First-principles data

InAsCrO6 [P312] | PW91 (remark: doubtful: it includes the strain energy of another functional's geometry) | formation energy: -1.28 eV per atom
AlScMgO4 [#160] | SevenNet-l3i5 (machine-learned potential) | formation energy: -3.10 eV per atom